Computed values

## CaHfO3 (Imma)
DFT (r2SCAN) results
hole polaron mass: 3.0 m_e

## zinc selenide (ZnSe) (R3m)
DFT (r2SCAN) results
hole polaron mass: 1.1 m_e

## SnTa₂O₆ (tin tantalum oxide) (C2/c)
DFT (r2SCAN) results
hole polaron mass: 2.9 m_e

## HgBeSe₂ (mercury beryllium selenide) (Pna2₁)
DFT (r2SCAN) results
hole polaron mass: 0.93 m_e

## Ce(IO3)4 (P42/n)
r2SCAN+rVV10 and r2SCAN results
hole polaron mass: 11 m_e

## orthorhombic perovskite barium cerate (Pnma)
DFT (r2SCAN) results
hole polaron mass: 4.7 m_e

## Mg₂Si₂As₃P (C2)
DFT (r2SCAN) results
hole polaron mass: 0.41 m_e

## Ba₃NbAs₃O (Pnma)
r2SCAN+rVV10 and r2SCAN results
hole polaron mass: 1.4 m_e